Computed values

Task: estimate the transition-state theory on ωB97M-V//r2SCAN+rVV10 result for the reaction [C8H11O2Si]* + Mo(CO)6 → [C8H11O2Si]Mo(CO)5* + CO at a full inhibitor layer of trimethoxy(phenyl)silane (bound by SiPh(OMe)3 + H* → SiC8H11O2* + CH4O; 2.1 per nm²) on a-SiO2 slab with 4.1 surface OH per nm² (1.45 nm² cell, gas at 10 Pa) (remark: not checked against measurements; one patch of a glass that a learned potential made; the slab has a lower form; with estimated vibrations).
Answer: log10 of the site-normalized net reaction rate in s⁻¹ at 150 °C, with competing channels neglected -6.5, log10 of the site-normalized net reaction rate in s⁻¹ at 250 °C, with competing channels neglected -5.2 and log10 of the site-normalized net reaction rate in s⁻¹ at 350 °C, with competing channels neglected -4.2